formula; case; theory; remark; enthalpy minus the summed enthalpies of the isolated reactants, all at 298 K [kJ/mol]
product complex of the gas-phase ligand exchange MoH2(EtCp)2 + SiH2Cl2 → MoH(EtCp)2Cl + SiH3Cl; 2S+1 = 1; ωB97M-V//ωB97X-D3(BJ); not checked against measurements; 1.2
product complex of the gas-phase ligand exchange SiH2(CH3)(N(CH3)2) + Al(CH3)3 → SiH(CH3)2(N(CH3)2) + AlH(CH3)2; 2S+1 = 1; r²SCAN-D4//ωB97X-D3(BJ); not checked against measurements; -111.7
the product complex of the gas-phase abstraction Ru(C2H5)Cp(CO)2 + F → Ru(CH3CH)Cp(CO)2 + HF; doublet; PW6B95-D3(BJ)//ωB97X-D3(BJ); not checked against measurements; -197.7
product complex of the gas-phase ligand exchange Pt(acac)2 + AlI3 → Pt(acac)I + Al(acac)I2; "singlet; acac: acetylacetonate"; PW6B95-D3(BJ)//ωB97X-D3(BJ); not checked against measurements; -218.4
gas-phase ligand-exchange intermediate (reactants MoCl4 + Al(C2H5)3, products Mo(C2H5)Cl3 + Al(C2H5)2Cl); triplet state, old and new bonds both present; r²SCAN-D4//ωB97X-D3(BJ) (ωB97X-V for some structures); not checked against measurements; -106.5
complex of TiF3 with GeH3F produced in the gas-phase abstraction reaction between TiF4 and GeH3; spin-1/2 state; PW6B95-D3(BJ)//ωB97X-D3(BJ); not checked against measurements; -60.1
the reactant complex of the gas-phase abstraction Si(CH3)3(N(CH3)2) + Br → Si(CH2)(CH3)2(N(CH3)2) + HBr; doublet; PW6B95-D3(BJ)//ωB97X-D3(BJ); not checked against measurements; -75.0
reactant complex of the gas-phase abstraction Rh(EtCp)(CO)2 + F → Rh(cyclo[C(CH2CH2)CHCHCHCH])(CO)2 + HF; spin-1/2 state; ωB97M-V//ωB97X-D3(BJ); not checked against measurements; -199.3
gas-phase reactant complex of V(N(CH3)2)4 + HCOOH -> V(N(CH3)2)3(HCOO) + HN(CH3)2 (protolysis); spin-1/2 state; r²SCAN-D4//ωB97X-D3(BJ); not checked against measurements; -46.5
the reactant complex of the gas-phase protolysis Al(CH3CH(CH3)O)(CH3)2 + CH3OH → Al(CH3O)(CH3)2 + CH3CH(CH3)OH; singlet; PW6B95-D3(BJ)//ωB97X-D3(BJ); not checked against measurements; -80.4
reactant complex of the gas-phase oxidative addition Ru(C2H5)Cp(CO) + PH3 → RuH(C2H5)(PH2)Cp(CO); 2S+1 = 1; r²SCAN-D4//ωB97X-D3(BJ); not checked against measurements; -116.1
product complex (PC) of the gas-phase protolysis reaction Co(CH2CHCH2)(CO)3 + HN(CH3)2 → Co(N(CH3)2)(CO)3 + CH3CHCH2; 2S+1 = 1; ωB97M-V//ωB97X-D3(BJ) (ωB97X-V for some structures); not checked against measurements; 47.1
reactant complex of the gas-phase ligand exchange NbCp(CO)4 + AlCl3 → NbCl(CO)4 + AlCpCl2; 2S+1 = 1; PW6B95-D3(BJ)//ωB97X-D3(BJ); not checked against measurements; -73.5
the reactant complex of the gas-phase protolysis In(CH3)2F + HF → In(CH3)F2 + CH4; singlet; PBE0-D3(BJ)//ωB97X-D3(BJ); not checked against measurements; -69.3
intermediate of the gas-phase silylation Rh(acac)(cod) + SiH2Cl2 → Rh(SiHCl2)(cod) + Hacac; "singlet, whose only reacting bonds are the old Rh-O and the new Rh-Si; Hacac: acetylacetone (enol), acac: acetylacetonate, cod: 1,5-cyclooctadiene"; PW6B95-D3(BJ)//ωB97X-D3(BJ); not checked against measurements; -14.7
the reactant complex of the gas-phase abstraction Pt(CH3)2(CO)2 + CH3 → Pt(CH2)(CH3)(CO)2 + CH4; doublet; ωB97M-V//ωB97X-D3(BJ); not checked against measurements; -18.3